Calculated properties

Th3P4-type trihafnium tetranitride, +3% [110] uniaxial strain, lateral dimensions fixed / HSE06 / wavenumber of the lowest-lying optical phonon at the Brillouin zone centre (negative if imaginary) 83.86 1/cm